PuGa₂ [P6/mmm] by rev-vdW-DF2 → density of states within about 0.2 eV of the Fermi energy 1.907 states/eV per atom, mean carrier speed at the Fermi energy 1.501 10⁵ m/s, spin polarization ratio near the Fermi energy 67.14 %, largest atomic spin magnetic moment 5.226 Bohr magnetons
TaPt₂Pd [Pmmn], -0.8% biaxial strain in the (001) plane by r²SCAN → density of states within about 0.2 eV of the Fermi energy 0.393 states/eV per atom, strain energy per atom 2.853 meV/atom, average in-plane stress (tensile positive) -3.739 GPa
Ni₂PdSn₂ [P3m1], +1.5% biaxial strain in the (0001) plane, other dimensions held by r²SCAN → density of states within about 0.2 eV of the Fermi energy 0.445 states/eV per atom, strain energy per atom 7.392 meV/atom, average in-plane stress (tensile positive) 4.813 GPa
Cu₃AgGa₅ [I4̄m2] by r²SCAN (remark: doubtful) → density of states within about 0.2 eV of the Fermi energy 0.289 states/eV per atom